Calculated properties

r²SCAN+D3(BJ) run on AgAuAl₂S₄ in I4̄ (remark: doubtful: it includes the strain energy of another functional's geometry) finished: mixing enthalpy with respect to I4̄2d AgAlS₂ and I4̄2d AuAlS₂ = -0.869 meV atom⁻¹